Computed values

CdLa₂MnO₆ (R3̄), cell parameters taken from MgLa₂MnO₆ by DFT (PBEsol) => largest spin moment on one atom 2.611 μB, magnetocrystalline anisotropy (positive for an easy axis) 0.010 meV/atom, magnetocrystalline anisotropy per volume (positive for an easy axis) 0.140 MJ/m³, orbital moment of the most magnetic element -0.025 μB
Li₂FeAlO₄ (Pmn2₁) by rSCAN => largest spin moment on one atom 4.022 μB
MgCdCoAs2O8 (P1) by HSE06 hybrid DFT => largest spin moment on one atom 2.731 μB
BaCoSeSO₈ (Cm), up-up-down spin configuration by r2SCAN meta-GGA => largest spin moment on one atom 2.703 μB